Computed values

According to r2SCAN+SOC, LiBaLuO3 (Cmcm) has a hole-band spin splitting of 0.00 meV, a valence-band spin-splitting strength α<sub>v</sub> of 0.00 eV Å, a spin-splitting energy ΔE (CB) of 0.00 meV and a coefficient α of the linear-in-k spin splitting in the conduction band of 0.00 eV Å. At the r2SCAN+rVV10 level, triclinic C<sub>14</sub>H<sub>19</sub>IN<sub>2</sub> (#2) shows a computed min. direct gap (incl. SOC) of 3.61 eV.